Calculated properties

SrB6 in Pm-3m (on the lattice of LaB6) was studied in DFT (PBEsol), where its Hill shear modulus equals 118.9 GPa, its isotropic Young's modulus in the Voigt–Reuss–Hill (VRH) scheme equals 289.8 GPa, its elastic constant C11 equals 465.8 GPa, its elastic constant C12 equals 24.79 GPa and its elastic constant C44 equals 76.54 GPa.
Ga5P2As2Sb in Imm2, #44 was studied in SCAN, where its hole conductivity effective mass (directional harmonic mean) equals 0.123 m0.
Within SCAN, W4Ta in R-3m, #166 is found to have a V/N of 15.8 Å³ per atom.
Ge2Y2Te5 in P-3m1, #164 was studied in DFT (PBE), where its average electron effective mass equals 0.19 m0.
Within hybrid DFT (HSE06), iron phosphate-II (magnetic moments reversed on every other (001) plane) is found to have a net magnetization of 0.00 μB per atom.
bismuth bromide in P6322, #182 ((0001) plane strained biaxially by -1.5%) was studied in DFT-LDA (remark: doubtful), where its average electron effective mass equals 0.55 m0.
Within DFT (PBE), a 2D sheet of CAsH6F (remark: doubtful) is found to have an ionisation energy of 6.60 eV.
Within DFT (PBE), Rb2Sn2O5 in P4/mmm, #123 (-1.2% strain applied along the [100] axis) is found to have a near-Fermi-level density of states (DOS, window half-width ≈ 0.2 eV) of 0.099 states/eV per atom, an energy relative to the unstrained structure of 0.379 meV per atom and a σ_uniaxial (tensile > 0) of -0.606 GPa.